Simulation summary

1. NaBi3O4At2 (Amm2): r2SCAN shifted to the HSE06 gap with spin–orbit coupling calculated absorption onset energy minus bandgap 0.07 eV, direct optical absorption onset E_onset at 10 μm⁻¹ 2.15 eV, direct contribution to the absorption coefficient at 589 nm 9.2 per μm, theoretical maximum power conversion efficiency of a 0.5 μm thick solar cell from direct absorption 29.1 %
2. HoDy2Na3S6 (C2/m): r2SCAN volume per atom 22.5 Å^3/atom
3. MnMg4Se5 (C2/m): r2SCAN E above hull 22 meV/atom, cohesive energy per atom 3.62 eV/atom, density 4.45 g/cm³
4. Nb2Mo2C3 (C2/m): r2SCAN Drude plasma energy ħΩ_p 4.05 eV, root mean square (RMS) electron velocity on the Fermi surface 3.93 ×10⁵ m/s, ρ0 × λ 13.5 ×10⁻¹⁶ Ω m², min. plasma freq. 3.29 eV, Drude plasma energy (maximum over directions) 4.43 eV, resistivity scaling figure of merit ρλ for the best axis 11.6 ×10⁻¹⁶ Ω m²
5. Rb2Ce3O6 (C2/m): r2SCAN+U enthalpy of formation -3.14 eV/atom
6. GaAgMg2Ba (I4mm): r2SCAN elastic tensor component C11 73.3 GPa, elastic tensor component C12 13.4 GPa, elastic tensor component C13 33.0 GPa, elastic tensor component C33 48.3 GPa, elastic tensor component C44 18.3 GPa, elastic tensor component C66 6.9 GPa
7. Ir4MgLa2Sb3 (P-4m2): r2SCAN imaginary dielectric function ε2 (interband only) at 0.5 eV 43, imaginary dielectric function ε2 (interband only) at 0.75 eV 34, imaginary dielectric function ε2 (interband only) at 1 eV 27, imaginary dielectric function ε2 (interband only) at 1.25 eV 20, imaginary dielectric function ε2 (interband only) at 1.5 eV 16, imaginary dielectric function ε2 (interband only) at 2 eV 16
8. Sn4Rh2Sr (Pnma): r2SCAN EFG Vzz (Sr) 3.25 ×10²¹ V/m², electric field gradient asymmetry η at the strontium nucleus 0.51, magnitude of e²qQ/h at the Sr site 24.0 MHz, highest Sr NQR frequency 3.91 MHz
9. BiPb6Sb2I3 (C2/m): r2SCAN+rVV10 Bader volume averaged over Pb sites 29.9 Å^3, Bader volume averaged over Bi sites 39.9 Å^3, Bader volume averaged over Sb sites 38.1 Å^3, Bader volume averaged over I sites 45.2 Å^3
10. monoclinic Li3Sc2P3O12: r2SCAN me* 23.00 m0
11. CaFe2(PO4)2(OH) (Pbam): r2SCAN+U Bader volume averaged over Ca sites 12.4 Å^3, Bader volume averaged over Fe sites 8.5 Å^3, Bader volume averaged over H sites 1.5 Å^3, Bader volume averaged over P sites 2.8 Å^3, Bader volume averaged over O sites 14.4 Å^3
12. ScHfNi2Al4 (Amm2): r2SCAN modulus of rigidity (G) 85.7 GPa, tensile modulus 211 GPa, ν 0.23, density 6.01 g/cm³, modulus of hydrostatic compression 130 GPa, elastic anisotropy index Aᵁ 0.56
13. LaInO3 (P63/mmc): r2SCAN EFG Vzz (La) 20.4 ×10²¹ V/m², electric field gradient asymmetry η at the lanthanum nucleus 0.00, magnitude of e²qQ/h at the La site 102 MHz, highest La NQR frequency 21.8 MHz, EFG Vzz (In) -16.8 ×10²¹ V/m², electric field gradient asymmetry η at the indium nucleus 0.00
14. Al2Zn (Pnma): r2SCAN Drude plasma energy ħΩ_p 10.64 eV, root mean square (RMS) electron velocity on the Fermi surface 13.9 ×10⁵ m/s, ρ0 × λ 6.44 ×10⁻¹⁶ Ω m², min. plasma freq. 10.24 eV, Drude plasma energy (maximum over directions) 11.21 eV, resistivity scaling figure of merit ρλ for the best axis 5.81 ×10⁻¹⁶ Ω m²
15. Li6Hf2ZrN6 (P-31m): r2SCAN EFG Vzz (N) 0.38 ×10²¹ V/m², electric field gradient asymmetry η at the nitrogen nucleus 0.59, magnitude of e²qQ/h at the N site 0.190 MHz, highest N NQR frequency 0.171 MHz
16. CsLiLa2O4 (Cmcm): r2SCAN me* 0.84 m0